First-principles data

## wurtzite AlN, yttrium at the aluminum position (Y$_\text{Al}$), charge +1, spin 1/2, about Cs symmetry, nucleus: Al with 4 N at 1.85 to 1.91 Å, 1.91 Å from the atom with the most spin, mean of 2 alike
PBEsol on HSE06 geometries results
remark: the isotropic part lacks core polarization
²⁷Al Fermi contact coupling A$_{iso}$: -15.6 MHz
²⁷Al anisotropic hyperfine constant b (A∥ = a + 2b): 0.42 MHz